{"compound": "Ca3Ag4In2", "space_group": "C2/m", "method": "GGA-PBEsol", "cell volume per atom [Å³ per atom]": 23.7}
{"compound": "CuMnLaP2", "space_group": "#22", "method": "GGA-PBEsol", "calculated density [g/cc]": 6.544, "average nearest-neighbor distance ⟨dNN⟩ [angstrom]": 2.422, "length of lattice vector a [angstrom]": 5.439, "unit-cell parameter b [angstrom]": 11.12, "unit cell dimension c [angstrom]": 16.08, "avg. NN distance at the Cu site (4 neighbors) [angstrom]": 2.312}
{"compound": "PdGeS", "space_group": "Pca21", "system": "-0.75% biaxial strain in the (010) plane", "method": "HSE", "absorption edge at α = 10 μm⁻¹ [eV]": 1.412, "reflectance at 589 nm [%]": 46.43, "RI at 589 nm": 4.868, "optical extinction coefficient at a wavelength of 589 nm": 1.383, "RI at 193 nm": 1.714, "optical extinction coefficient at a wavelength of 193 nm": 1.869}
{"compound": "Ga2SeS", "system": "sheet", "method": "DFT-LDA", "calculated minimum direct energy gap [eV]": 2.146}
{"compound": "HgMgGe2As4", "space_group": "#82", "method": "MACE-MPA-0 (machine-learned potential)", "B0 [GPa]": 52}
{"compound": "NbCs2I6", "space_group": "#225", "method": "r²SCAN", "heat of formation [eV per atom]": -1.30}
{"compound": "Co5Ni2RhRu2", "space_group": "#166", "method": "r²SCAN", "heat of formation [eV per atom]": 0.11}
{"compound": "V2GaC", "space_group": "P63/mmc", "system": "-1% biaxial strain in the (0001) plane", "method": "r2SCAN+D3(BJ)-ATM+SOC", "cell volume per atom [Å³ per atom]": 11.5}